Relaxed structures from a DFT study of interstitial H in amorphous In-Si-Zn oxide (In:Si:Zn = 3:1:2)

They can include metastable forms and reference structures, such as a clean host or a free molecule. Learned potentials proposed many of the starting structures, and made any amorphous part.

A periodic cell (HIn30O85Si10Zn20, charge +1), relaxed in r2SCAN:
146
Lattice="12.2445 0 0 0 12.2445 0 0 0 12.2445" pbc="T T T"
Zn 4.91 10.799 0.096
O 11.502 0.939 0.328
Zn 0.937 5.177 0.315
O 6.334 6.991 0.511
O 3.605 7.374 0.47
Zn 9.589 12.133 0.713
O 8.65 5.295 0.818
Si 2.102 7.923 0.803
O 1.009 11.274 0.756
O 5.465 0.323 0.899
H 5.842 1.9 0.923
In 8.017 3.316 0.852
In 7.148 9.03 0.874
O 8.007 10.979 1.046
In 2.716 0.388 1.074
O 6.014 2.856 1.148
O 0.137 3.525 1.096
O 3.854 4.533 1.075
O 1.159 6.753 1.46
O 10.554 7.504 1.496
O 5.369 9.88 1.731
In 4.914 6.263 1.831
O 2.166 9.084 1.938
In 8.829 6.647 2.34
O 10.434 11.84 2.486
O 2.629 1.968 2.582
In 4.438 3.111 2.647
Zn 0.915 2.809 2.766
O 7.982 8.631 2.832
Zn 0.773 10.241 2.794
O 3.519 11.69 2.845
O 8.647 3.342 2.923
In 5.755 11.854 2.904
In 11.903 7.334 3.038
In 9.052 10.407 3.135
In 3.866 9.464 3.198
O 5.444 4.797 3.33
O 11.405 1.956 3.417
O 0.663 12.107 3.436
Si 11.344 0.345 3.636
O 5.707 1.683 3.611
O 4.747 7.521 3.553
O 7.821 12.155 3.63
Zn 7.747 1.827 3.686
O 0.317 4.357 3.738
O 11.443 9.336 3.654
O 10.277 6.025 3.882
In 10.485 3.827 3.956
O 7.575 6.295 4.008
O 2.856 4.902 4.126
Zn 7.148 4.436 4.162
Zn 6.502 8.256 4.362
In 2.351 0.444 4.53
O 2.246 9.915 4.463
O 5.513 10.149 4.488
O 0.94 6.781 4.591
Si 1.379 5.172 4.653
Zn 4.382 5.915 4.711
O 10.779 12.056 5.055
O 8.921 10.116 5.349
O 7.593 3.097 5.463
In 8.959 6.775 5.508
Zn 8.52 12.078 5.517
Zn 5.868 1.908 5.563
O 4.019 0.441 5.765
In 11.003 9.983 5.771
O 1.671 2.048 5.903
O 10.486 3.533 5.985
Si 1.927 9.919 6.025
O 4.679 3.294 6.101
O 6.675 0.32 6.217
O 7.185 7.882 6.217
O 1.058 4.909 6.255
In 5.156 11.037 6.348
O 10.472 7.897 6.421
O 0.592 9.1 6.402
O 1.615 11.45 6.459
O 4.834 5.939 6.567
In 0.272 7.033 6.633
O 3.248 9.338 6.845
In 0.007 2.935 6.91
Zn 7.997 9.468 6.993
O 9.103 0.536 7.21
In 3.369 1.89 7.178
In 8.69 3.594 7.236
Si 4.804 4.459 7.232
O 8.591 5.782 7.323
Zn 6.658 6.515 7.69
O 6.605 10.518 7.824
O 11.736 1.123 7.915
O 11.071 10.928 7.883
Si 10.402 0.195 8.088
O 6.159 4.482 8.135
Zn 2.019 5.202 8.08
O 1.881 7.079 8.143
O 3.531 4.035 8.209
In 7.067 0.436 8.284
O 11.619 6.291 8.357
In 0.931 11.831 8.414
In 9.821 7.294 8.513
Si 3.284 9.511 8.504
O 5.071 1.559 8.568
O 4.109 10.946 8.571
O 10.122 3.393 8.722
O 7.721 2.309 8.812
O 0.805 3.77 8.774
O 8.889 9.185 8.754
O 2.404 1.062 8.916
O 1.789 9.822 9.096
O 4.1 8.448 9.356
Zn 5.764 10.312 9.542
O 9.849 0.178 9.639
O 6.723 7.055 9.656
Zn 4.171 0.341 9.842
In 5.971 3.169 9.774
In 11.305 4.73 9.758
In 0.804 7.647 9.793
Zn 10.398 10.342 9.904
O 11.192 8.565 10.045
In 2.15 2.793 10.058
Zn 7.692 8.708 10.141
In 9.299 2.214 10.264
O 9.582 6.08 10.27
O 6.374 12.092 10.259
O 0.46 11.667 10.498
O 4.184 2.88 11.016
O 7.59 3.796 11.02
O 4.941 5.328 10.96
In 4.957 7.43 10.951
O 11.248 3 11.074
O 12.204 6.12 11.14
Zn 1.944 10.392 11.105
O 2.315 4.634 11.214
O 5.955 9.397 11.23
In 7.699 5.92 11.255
O 3.4 11.641 11.484
O 1.556 8.544 11.628
Si 3.863 4.371 11.693
In 10.543 7.428 11.709
O 1.486 1.866 11.835
O 8.543 8.152 11.774
O 10.705 10.823 11.914
Zn 7.09 0.106 12.039
Si 12.047 11.72 11.981
O 8.605 1.452 12.181
Si 12.211 2.373 12.209

A periodic cell (HIn30O85Si10Zn20, charge +1), relaxed in HSE06:
146
Lattice="12.2445 0 0 0 12.2445 0 0 0 12.2445" pbc="T T T"
Zn 4.929 10.815 0.111
O 11.503 0.96 0.32
Zn 0.938 5.199 0.308
O 6.317 7.012 0.504
O 3.607 7.385 0.48
O 1.016 11.304 0.72
Zn 9.619 12.133 0.711
In 8.022 3.309 0.835
O 8.579 5.295 0.828
Si 2.111 7.941 0.811
O 5.528 0.31 0.918
H 5.873 1.86 0.946
In 7.148 9.028 0.877
In 2.684 0.37 1.104
O 0.137 3.539 1.087
O 3.89 4.538 1.054
O 8.047 10.957 1.05
O 6.039 2.819 1.156
O 1.162 6.779 1.462
O 10.563 7.428 1.486
O 5.384 9.89 1.746
In 4.917 6.27 1.821
O 2.19 9.106 1.938
In 8.833 6.636 2.34
O 2.641 1.982 2.524
O 10.434 11.817 2.503
In 4.454 3.103 2.606
Zn 0.917 2.807 2.748
O 7.994 8.626 2.821
O 8.665 3.33 2.903
Zn 0.803 10.196 2.873
O 3.519 11.699 2.864
In 5.735 11.869 2.921
In 11.889 7.302 3.04
In 8.991 10.437 3.117
In 3.886 9.465 3.204
O 5.424 4.795 3.314
O 11.416 1.928 3.42
O 0.683 12.09 3.431
O 4.752 7.522 3.542
Si 11.359 0.319 3.638
O 5.694 1.693 3.618
O 7.798 12.165 3.639
Zn 7.734 1.838 3.666
O 11.481 9.286 3.667
O 0.307 4.332 3.752
O 10.263 5.995 3.883
In 10.485 3.798 3.958
O 7.585 6.297 4
Zn 7.137 4.444 4.139
O 2.826 4.914 4.144
Zn 6.51 8.244 4.356
O 2.272 9.891 4.488
O 5.512 10.16 4.496
In 2.339 0.416 4.572
O 0.895 6.758 4.61
Si 1.353 5.161 4.67
Zn 4.358 5.918 4.7
O 10.817 12.022 5.057
O 8.92 10.116 5.331
O 7.606 3.115 5.449
In 8.958 6.76 5.504
Zn 8.503 12.061 5.528
Zn 5.888 1.938 5.564
In 10.996 9.959 5.744
O 4.007 0.422 5.787
O 1.68 2.026 5.917
O 10.499 3.494 5.976
Si 1.93 9.9 6.046
O 4.676 3.287 6.125
O 6.67 0.341 6.231
O 7.197 7.868 6.211
O 1.035 4.896 6.266
In 5.175 11.05 6.347
O 10.458 7.89 6.41
O 0.583 9.095 6.399
O 1.615 11.433 6.462
O 4.818 5.933 6.556
In 0.252 7.037 6.646
In 0.019 2.925 6.909
O 3.243 9.333 6.874
Zn 7.998 9.452 6.994
O 9.106 0.528 7.205
In 3.382 1.888 7.183
In 8.717 3.585 7.217
Si 4.781 4.466 7.238
O 8.589 5.764 7.305
Zn 6.653 6.502 7.691
O 6.611 10.528 7.812
O 11.738 1.117 7.892
O 11.067 10.93 7.897
Si 10.404 0.198 8.084
O 6.123 4.5 8.149
Zn 1.99 5.203 8.084
O 3.505 4.043 8.2
O 1.833 7.079 8.164
In 7.071 0.45 8.286
O 11.583 6.274 8.339
In 0.936 11.85 8.404
In 9.804 7.269 8.507
Si 3.283 9.523 8.525
O 5.076 1.562 8.581
O 4.118 10.945 8.592
O 10.115 3.4 8.723
O 7.723 2.325 8.788
O 0.788 3.761 8.781
O 8.889 9.147 8.751
O 2.408 1.081 8.907
O 1.793 9.85 9.106
O 4.072 8.447 9.381
Zn 5.779 10.343 9.544
O 9.851 0.209 9.627
O 6.726 7.055 9.666
Zn 4.158 0.353 9.848
In 5.976 3.17 9.759
In 11.294 4.733 9.752
In 0.802 7.655 9.822
Zn 10.437 10.337 9.88
In 2.153 2.813 10.051
O 11.195 8.55 10.06
In 9.292 2.22 10.247
Zn 7.711 8.687 10.16
O 9.567 6.082 10.275
O 6.415 12.102 10.252
O 0.469 11.697 10.473
O 4.19 2.914 10.988
O 7.572 3.796 11.014
O 4.933 5.365 10.953
In 4.962 7.452 10.957
O 11.194 3.037 11.096
O 12.194 6.121 11.126
Zn 1.945 10.418 11.113
O 2.319 4.65 11.213
O 5.971 9.413 11.225
In 7.682 5.914 11.254
O 3.411 11.666 11.519
O 1.571 8.556 11.634
Si 3.868 4.396 11.673
In 10.531 7.415 11.703
O 1.449 1.897 11.789
O 8.547 8.145 11.799
O 10.726 10.853 11.881
Zn 7.128 0.105 12.039
Si 12.059 11.757 11.952
O 8.623 1.461 12.172
Si 12.191 2.402 12.192

A periodic cell (In30O85Si10Zn20), relaxed in r2SCAN:
145
Lattice="12.2445 0 0 0 12.2445 0 0 0 12.2445" pbc="T T T"
Zn 4.934 10.799 0.103
O 11.489 0.941 0.321
Zn 0.91 5.152 0.319
O 6.322 6.967 0.491
O 3.596 7.27 0.493
Zn 9.406 12.059 0.626
O 0.987 11.245 0.733
In 8.256 3.424 0.78
O 8.806 5.403 0.767
Si 2.105 7.871 0.806
In 7.133 9.021 0.903
O 4.091 4.383 0.976
In 2.781 0.269 1.127
O 5.042 0.307 1.062
O 0.163 3.498 1.101
O 7.96 10.919 1.214
O 6.547 2.431 1.348
O 1.143 6.718 1.468
O 10.557 7.581 1.509
In 4.948 6.174 1.836
O 5.326 9.842 1.767
O 2.175 9.044 1.923
In 4.652 2.862 2.385
In 8.854 6.67 2.377
O 10.382 11.867 2.45
O 2.68 1.919 2.518
Zn 0.992 2.793 2.764
Zn 0.811 10.196 2.842
O 8.704 3.344 2.924
O 7.955 8.589 2.875
In 11.897 7.337 3.046
O 3.414 11.55 2.996
In 5.641 11.748 3.018
Zn 7.546 1.746 3.051
In 8.971 10.445 3.123
O 5.485 4.639 3.254
In 3.841 9.348 3.256
O 11.459 1.942 3.403
O 0.644 12.058 3.436
O 4.79 7.433 3.548
Si 11.326 0.33 3.591
O 7.743 12.169 3.629
O 5.614 1.569 3.7
O 0.336 4.329 3.737
O 11.461 9.325 3.684
O 10.288 6.015 3.887
In 10.508 3.782 3.972
O 7.573 6.251 4.023
Zn 7.212 4.361 4.104
O 2.847 4.95 4.079
Zn 6.508 8.213 4.383
O 2.184 9.68 4.496
In 2.321 0.41 4.569
Si 1.386 5.175 4.641
O 0.906 6.77 4.601
O 5.486 10.077 4.569
Zn 4.452 5.763 4.669
O 10.754 12.07 5.023
O 8.894 10.171 5.355
Zn 6.065 1.995 5.545
In 8.949 6.752 5.518
Zn 8.524 12.181 5.464
O 7.621 3.226 5.568
In 10.99 9.985 5.743
O 3.975 0.345 5.817
O 1.698 2.034 5.907
O 10.539 3.574 6.007
O 4.73 3.277 6.093
Si 1.901 9.844 6.053
O 6.674 0.329 6.239
O 1.092 4.896 6.247
O 7.198 7.909 6.248
O 10.449 7.896 6.41
In 5.182 11.034 6.419
O 1.567 11.396 6.407
O 4.859 5.926 6.531
O 0.555 9.072 6.49
In 0.249 7.009 6.63
In 0.047 2.932 6.901
O 3.24 9.333 6.89
Zn 8.011 9.519 7.003
In 3.433 1.876 7.143
O 9.126 0.634 7.168
Si 4.835 4.454 7.211
In 8.735 3.632 7.262
O 8.61 5.813 7.363
Zn 6.663 6.532 7.692
O 11.059 10.928 7.806
O 11.759 1.117 7.911
O 6.683 10.61 7.95
Si 10.41 0.193 8.019
O 6.182 4.506 8.125
Zn 2.054 5.197 8.058
O 1.864 7.06 8.136
O 3.557 4.03 8.184
In 7.066 0.502 8.299
O 11.607 6.287 8.357
In 0.941 11.814 8.399
O 5.099 1.575 8.533
In 9.826 7.319 8.512
Si 3.291 9.511 8.543
O 4.166 10.915 8.606
O 10.156 3.375 8.732
O 0.814 3.78 8.768
O 8.911 9.207 8.763
O 2.428 1.045 8.886
O 7.756 2.33 8.881
O 1.788 9.856 9.098
O 3.998 8.394 9.41
O 9.848 0.127 9.57
O 6.712 7.104 9.643
In 5.989 3.203 9.746
Zn 5.809 10.498 9.673
In 11.304 4.738 9.762
In 0.811 7.632 9.792
Zn 4.157 0.383 9.871
Zn 10.421 10.348 9.893
In 2.129 2.769 10.033
O 11.208 8.566 10.061
Zn 7.681 8.752 10.128
In 9.394 2.124 10.235
O 9.586 6.096 10.259
O 6.231 0.069 10.452
O 0.384 11.635 10.482
O 4.878 5.346 10.831
O 4.209 2.854 10.954
In 4.944 7.437 10.956
O 11.239 3.023 11.098
O 7.491 3.899 11.073
O 12.198 6.111 11.148
Zn 1.892 10.372 11.125
O 2.311 4.593 11.248
In 7.701 5.987 11.24
O 5.961 9.412 11.241
O 3.376 11.561 11.448
Si 3.882 4.35 11.607
O 1.577 8.494 11.626
In 10.53 7.425 11.725
O 1.468 1.848 11.773
O 8.526 8.168 11.764
O 10.648 10.835 11.912
Si 12.006 11.719 11.99
O 8.646 1.486 12.112
Zn 6.594 0.923 12.223
Si 12.222 2.356 12.204

A periodic cell (In30O85Si10Zn20), relaxed in HSE06:
145
Lattice="12.2445 0 0 0 12.2445 0 0 0 12.2445" pbc="T T T"
Zn 4.962 10.788 0.113
O 11.472 0.978 0.298
Zn 0.927 5.177 0.304
O 6.312 6.992 0.487
O 3.604 7.299 0.505
Zn 9.429 12.048 0.616
O 1.021 11.321 0.697
In 8.256 3.409 0.765
O 8.726 5.393 0.79
Si 2.116 7.896 0.816
In 7.141 9.019 0.914
O 4.112 4.408 0.963
O 5.071 0.279 1.091
O 0.163 3.521 1.076
In 2.823 0.224 1.173
O 7.986 10.902 1.206
O 6.544 2.439 1.343
O 1.154 6.745 1.47
O 10.572 7.506 1.5
In 4.955 6.188 1.827
O 5.343 9.846 1.792
O 2.196 9.074 1.929
O 2.706 1.948 2.398
In 4.659 2.876 2.364
In 8.863 6.66 2.38
O 10.387 11.838 2.463
Zn 1.001 2.78 2.714
O 8.72 3.325 2.911
O 7.976 8.585 2.869
Zn 0.833 10.145 2.932
Zn 7.536 1.744 3.031
In 11.887 7.3 3.049
O 3.42 11.559 3.047
In 8.938 10.46 3.119
In 5.628 11.761 3.051
O 5.478 4.65 3.241
In 3.864 9.346 3.268
O 11.475 1.909 3.391
O 0.66 12.029 3.447
O 4.795 7.435 3.542
Si 11.34 0.301 3.591
O 7.725 12.169 3.629
O 5.609 1.59 3.695
O 0.339 4.293 3.739
O 11.485 9.272 3.705
O 10.28 5.982 3.888
In 10.52 3.746 3.96
O 7.589 6.257 4.02
Zn 7.22 4.369 4.074
O 2.828 4.947 4.099
Zn 6.521 8.203 4.384
O 2.215 9.655 4.526
In 2.29 0.344 4.646
O 0.87 6.737 4.615
O 5.489 10.084 4.587
Si 1.367 5.152 4.651
Zn 4.435 5.767 4.66
O 10.777 12.041 5.022
O 8.893 10.171 5.346
Zn 6.078 2.027 5.536
In 8.949 6.732 5.52
Zn 8.514 12.168 5.472
O 7.626 3.256 5.565
In 10.979 9.966 5.738
O 3.967 0.32 5.844
O 1.701 1.997 5.929
O 10.553 3.525 5.986
O 4.721 3.273 6.116
Si 1.904 9.806 6.08
O 6.668 0.353 6.241
O 1.069 4.875 6.251
O 7.208 7.894 6.251
O 10.433 7.886 6.402
In 5.205 11.043 6.426
O 1.571 11.36 6.424
O 4.831 5.92 6.527
O 0.542 9.054 6.481
In 0.223 7.002 6.637
In 0.052 2.918 6.904
O 3.232 9.301 6.917
Zn 8.016 9.502 7.011
In 3.451 1.867 7.143
O 9.13 0.626 7.166
In 8.768 3.619 7.236
Si 4.807 4.461 7.219
O 8.612 5.792 7.352
Zn 6.663 6.518 7.7
O 11.052 10.924 7.81
O 11.767 1.101 7.889
O 6.702 10.634 7.944
Si 10.414 0.189 8.015
O 6.14 4.526 8.141
Zn 2.017 5.202 8.051
O 3.524 4.038 8.181
O 1.814 7.062 8.156
In 7.057 0.52 8.29
O 11.567 6.266 8.339
In 0.96 11.842 8.401
O 5.106 1.589 8.537
In 9.81 7.301 8.508
Si 3.292 9.517 8.56
O 4.184 10.906 8.599
O 10.156 3.36 8.72
O 0.783 3.782 8.769
O 8.913 9.173 8.763
O 2.445 1.065 8.878
O 7.752 2.341 8.86
O 1.798 9.89 9.104
O 3.974 8.401 9.442
O 9.858 0.147 9.563
In 5.997 3.21 9.736
O 6.72 7.103 9.656
Zn 5.822 10.518 9.671
In 11.273 4.74 9.755
In 0.81 7.633 9.824
Zn 4.159 0.391 9.875
Zn 10.483 10.357 9.886
In 2.161 2.822 9.992
O 11.216 8.554 10.075
In 9.364 2.123 10.222
Zn 7.708 8.732 10.153
O 9.569 6.103 10.267
O 6.229 0.085 10.442
O 0.381 11.648 10.455
O 4.896 5.378 10.839
O 4.217 2.892 10.937
In 4.955 7.457 10.962
O 7.485 3.895 11.065
O 12.189 6.11 11.131
Zn 1.895 10.399 11.133
O 11.08 3.107 11.167
O 2.336 4.636 11.235
In 7.686 5.978 11.248
O 5.986 9.424 11.234
O 3.401 11.566 11.472
O 1.353 1.923 11.626
Si 3.898 4.382 11.599
O 1.584 8.512 11.637
In 10.524 7.417 11.719
O 8.536 8.16 11.794
O 10.691 10.862 11.902
Si 12.029 11.774 11.969
O 8.627 1.476 12.104
Zn 6.601 0.913 12.229
Si 12.158 2.413 12.162

A periodic cell (HIn30O85Si10Zn20, charge +1), relaxed in r2SCAN:
146
Lattice="12.2445 0 0 0 12.2445 0 0 0 12.2445" pbc="T T T"
Zn 4.901 10.8 0.109
O 11.521 0.907 0.329
Zn 0.917 5.143 0.314
O 6.366 6.97 0.511
O 3.63 7.31 0.499
Zn 9.588 12.098 0.67
In 8.214 3.38 0.793
O 8.791 5.366 0.766
Si 2.124 7.868 0.812
In 7.129 9.03 0.846
O 1.025 11.245 0.76
O 5.389 0.361 0.935
O 7.968 11 1.012
In 2.749 0.418 1.053
H 5.975 1.93 1.121
O 0.121 3.491 1.083
O 4.024 4.423 1.115
O 6.39 2.723 1.548
O 1.182 6.695 1.465
O 10.612 7.544 1.498
O 5.347 9.874 1.733
In 4.981 6.229 1.849
O 2.163 9.026 1.949
In 8.891 6.691 2.336
O 10.366 11.812 2.484
O 2.556 1.945 2.602
Zn 0.778 10.248 2.747
Zn 0.823 2.728 2.763
O 7.959 8.654 2.799
O 3.443 11.655 2.831
In 4.24 3.201 2.923
O 8.658 3.404 2.937
In 5.609 11.87 2.963
In 11.958 7.323 3.052
In 8.857 10.51 3.107
Zn 7.419 1.907 3.206
In 3.847 9.427 3.201
O 11.327 1.937 3.396
O 5.462 4.816 3.405
O 0.601 12.095 3.434
O 7.69 0.022 3.584
Si 11.281 0.328 3.624
O 4.74 7.501 3.562
O 5.466 1.681 3.744
O 11.551 9.3 3.681
O 0.317 4.297 3.758
O 10.309 6.033 3.896
In 10.459 3.814 4.004
O 7.602 6.338 3.968
Zn 7.213 4.468 4.149
O 2.894 4.786 4.118
Zn 6.508 8.257 4.343
In 2.295 0.376 4.547
O 2.262 9.932 4.481
O 5.503 10.142 4.481
O 1.021 6.711 4.581
Si 1.405 5.091 4.653
Zn 4.391 5.928 4.745
O 10.72 12.068 5.052
O 8.874 10.167 5.301
In 8.958 6.783 5.504
Zn 8.496 12.177 5.46
Zn 6.031 2.014 5.604
O 7.591 3.246 5.553
In 10.992 9.97 5.711
O 3.942 0.33 5.794
O 1.677 2.02 5.902
O 10.515 3.553 6.027
Si 1.913 9.895 6.038
O 4.674 3.273 6.136
O 6.656 0.34 6.225
O 7.174 7.891 6.205
O 1.108 4.858 6.258
O 10.468 7.908 6.4
O 0.588 9.055 6.39
In 5.163 11.023 6.352
O 1.543 11.415 6.469
O 4.793 5.924 6.603
In 0.286 7.001 6.608
In 0.03 2.909 6.927
O 3.241 9.333 6.861
Zn 8.003 9.491 6.962
O 9.089 0.527 7.205
In 3.395 1.832 7.159
In 8.703 3.644 7.275
Si 4.796 4.442 7.268
O 8.594 5.824 7.34
Zn 6.653 6.525 7.689
O 6.608 10.521 7.83
O 11.065 10.893 7.832
O 11.726 1.099 7.918
Si 10.399 0.151 8.048
Zn 2.032 5.183 8.086
O 1.881 7.054 8.132
O 6.162 4.483 8.154
In 7.071 0.431 8.289
O 3.539 4.011 8.262
O 11.618 6.269 8.324
In 0.926 11.813 8.427
In 9.845 7.311 8.499
Si 3.281 9.484 8.519
O 5.082 1.541 8.573
O 4.11 10.912 8.612
O 10.131 3.387 8.737
O 8.889 9.191 8.735
O 0.816 3.759 8.796
O 2.409 1.049 8.912
O 7.736 2.296 8.85
O 1.784 9.791 9.11
O 4.074 8.394 9.359
O 9.861 0.113 9.611
Zn 5.775 10.318 9.557
O 6.712 7.06 9.653
Zn 4.172 0.327 9.845
In 5.988 3.154 9.78
In 11.313 4.727 9.755
In 0.817 7.645 9.782
Zn 10.392 10.318 9.892
O 11.199 8.549 10.04
In 2.194 2.789 10.053
Zn 7.693 8.705 10.117
In 9.356 2.138 10.231
O 9.593 6.088 10.25
O 6.376 12.095 10.283
O 0.473 11.638 10.503
O 4.938 5.309 10.973
In 4.946 7.406 10.954
O 4.24 2.839 11.053
O 11.262 2.965 11.059
O 7.552 3.832 11.057
O 12.22 6.103 11.129
Zn 1.959 10.36 11.122
In 7.711 5.942 11.24
O 5.93 9.382 11.231
O 2.35 4.574 11.299
O 3.401 11.628 11.478
O 1.596 8.498 11.632
Si 3.909 4.323 11.734
In 10.546 7.408 11.712
O 1.505 1.841 11.824
O 8.552 8.174 11.756
O 10.715 10.795 11.911
Si 12.062 11.685 11.986
Zn 7.04 0.164 12.076
O 8.642 1.448 12.148
Si 12.226 2.34 12.194

A periodic cell (HIn30O85Si10Zn20, charge +1), relaxed in HSE06:
146
Lattice="12.2445 0 0 0 12.2445 0 0 0 12.2445" pbc="T T T"
Zn 4.921 10.821 0.126
O 11.515 0.927 0.318
Zn 0.914 5.166 0.313
O 6.339 6.991 0.503
O 3.621 7.328 0.506
O 1.016 11.268 0.741
Zn 9.615 12.104 0.681
In 8.171 3.373 0.787
O 8.708 5.354 0.791
Si 2.123 7.891 0.82
O 5.481 0.34 0.949
In 7.131 9.028 0.855
O 8.015 10.973 1.012
In 2.689 0.397 1.08
H 5.995 1.858 1.132
O 0.122 3.504 1.079
O 4.043 4.444 1.078
O 6.357 2.692 1.536
O 1.174 6.727 1.468
O 10.609 7.474 1.49
O 5.359 9.878 1.748
In 4.965 6.243 1.838
O 2.18 9.053 1.951
In 8.884 6.676 2.34
O 2.589 1.974 2.526
O 10.381 11.802 2.502
Zn 0.85 2.747 2.753
In 4.323 3.156 2.808
O 7.975 8.648 2.793
Zn 0.789 10.22 2.796
O 3.451 11.671 2.842
O 8.663 3.376 2.926
In 5.617 11.861 2.966
In 11.931 7.298 3.055
In 8.86 10.504 3.101
Zn 7.443 1.879 3.207
In 3.861 9.427 3.207
O 11.355 1.92 3.408
O 5.448 4.805 3.372
O 0.632 12.089 3.431
Si 11.309 0.313 3.631
O 4.743 7.5 3.554
O 7.697 12.241 3.588
O 5.493 1.669 3.742
O 11.553 9.269 3.681
O 0.305 4.289 3.77
O 10.288 6.005 3.896
In 10.459 3.785 4.004
O 7.607 6.337 3.972
Zn 7.202 4.469 4.131
O 2.862 4.814 4.118
Zn 6.512 8.24 4.344
O 2.284 9.922 4.503
O 5.5 10.148 4.486
In 2.295 0.344 4.591
O 0.964 6.705 4.599
Si 1.384 5.097 4.662
Zn 4.365 5.907 4.725
O 10.767 12.039 5.057
O 8.886 10.163 5.296
In 8.957 6.772 5.506
Zn 8.492 12.153 5.471
Zn 6.048 2.037 5.599
O 7.605 3.268 5.552
In 10.989 9.953 5.703
O 3.939 0.317 5.822
O 1.688 1.996 5.916
O 10.525 3.515 6.02
Si 1.918 9.882 6.055
O 6.66 0.358 6.234
O 4.678 3.264 6.154
O 7.188 7.882 6.205
O 1.09 4.855 6.263
In 5.189 11.037 6.344
O 10.457 7.903 6.395
O 0.582 9.052 6.38
O 1.549 11.401 6.478
O 4.795 5.915 6.583
In 0.266 7.006 6.624
In 0.046 2.903 6.915
O 3.234 9.328 6.888
Zn 8.005 9.477 6.97
O 9.094 0.516 7.204
In 3.409 1.837 7.164
In 8.727 3.641 7.263
Si 4.784 4.446 7.266
O 8.594 5.813 7.331
Zn 6.648 6.513 7.693
O 6.608 10.53 7.818
O 11.068 10.899 7.85
O 11.731 1.099 7.898
Si 10.405 0.158 8.047
Zn 2.01 5.184 8.084
O 3.519 4.021 8.243
O 6.135 4.494 8.164
O 1.833 7.055 8.157
In 7.071 0.445 8.289
O 11.582 6.252 8.309
In 0.933 11.835 8.421
In 9.828 7.29 8.501
Si 3.276 9.497 8.539
O 5.086 1.545 8.583
O 4.11 10.915 8.635
O 10.115 3.398 8.748
O 8.89 9.162 8.741
O 7.739 2.305 8.845
O 0.801 3.75 8.794
O 2.413 1.069 8.906
O 1.782 9.816 9.119
O 4.047 8.402 9.385
O 9.872 0.142 9.605
Zn 5.779 10.344 9.557
In 11.305 4.731 9.749
O 6.715 7.063 9.664
In 5.988 3.157 9.765
In 0.816 7.654 9.812
Zn 4.16 0.34 9.851
Zn 10.419 10.315 9.866
In 2.182 2.801 10.05
O 11.2 8.535 10.052
Zn 7.707 8.69 10.142
In 9.354 2.139 10.225
O 9.579 6.088 10.263
O 6.409 12.1 10.271
O 0.484 11.667 10.488
O 4.905 5.354 10.946
O 4.232 2.875 11.017
In 4.95 7.432 10.96
O 11.224 2.998 11.077
O 7.507 3.843 11.067
O 12.208 6.108 11.119
Zn 1.96 10.385 11.125
In 7.695 5.941 11.246
O 5.949 9.399 11.229
O 2.336 4.584 11.292
O 3.406 11.655 11.521
O 1.597 8.518 11.642
Si 3.9 4.353 11.7
In 10.535 7.402 11.708
O 1.471 1.862 11.792
O 8.551 8.159 11.783
O 10.729 10.821 11.882
Si 12.064 11.717 11.961
Zn 7.093 0.143 12.061
O 8.653 1.466 12.148
Si 12.208 2.365 12.185
